Calculated properties

amorphous In-Ga-Zn oxide (In:Ga:Zn = 4:2:3), O atom (neighbours In at 2.11 Å (which has 5 O), In at 2.11 Å (5 O), In at 2.12 Å (5 O); 2.59 Å from the defect) at an O vacancy (charge +2; the missing O was bonded to 4 In; nearest metals In at 2.3 Å, In at 2.5 Å, In at 2.6 Å, Zn at 3.2 Å and In at 3.4 Å), 1 eV broadening, energy scale calibrated to ZnO's measured peak | r2SCAN with half a core hole (remark: not checked against measurements; a learned potential made the glass) | maximum cross-section σ_max of the 1st of 3 O K-edge absorption peaks: 1.05 Mb | peak absorption cross section at the oxygen K edge (2nd peak out of 3): 0.87 Mb | O K-edge NEXAFS cross section at the 3rd of 3 maxima: 0.91 Mb